Calculated properties

HISS run on MoTa2Zr2C5 in Imm2, No. 44, (010) slab, 6.8 Å thick film finished: DOS within ~0.2 eV of EF = 0.221 states/eV per atom
HSE12 run on Ga2RuSc6 in P-62m, No. 189, (10-10) slab, 19.8 Å thick film finished: DOS within ~0.2 eV of EF = 0.536 states/eV per atom